{"compound": "one Sr adatom on free-standing monolayer 1H-MoS₂ with one Mo replaced by Re", "method": "RPBE on r²SCAN+rVV10 geometries", "remark": "the same calculation in r2SCAN+rVV10 missed its lab check", "Eb at the lowest-energy site, relative to the free atom (positive = bound) [eV]": 1.00, "ETS − E_free atom for penetration through the sheet [eV]": 6.85, "energy of the most strongly bound site measured from the adatom state on the pristine sheet [eV]": -0.30, "energy of the penetration transition state referenced to the adatom on the pristine sheet [eV]": 7.55}
{"compound": "one Sn atom on free-standing monolayer 1H-WSe2 with two neighbouring empty Se columns", "method": "RPBE on r²SCAN+rVV10 geometries", "remark": "the same calculation in r2SCAN+rVV10 missed its lab check", "Eb at the lowest-energy site, relative to the free atom (positive = bound) [eV]": 2.61, "ETS − E_free atom for penetration through the sheet [eV]": -0.74, "energy of the most strongly bound site measured from the adatom state on the pristine sheet [eV]": -2.15, "energy of the penetration transition state referenced to the adatom on the pristine sheet [eV]": -0.28}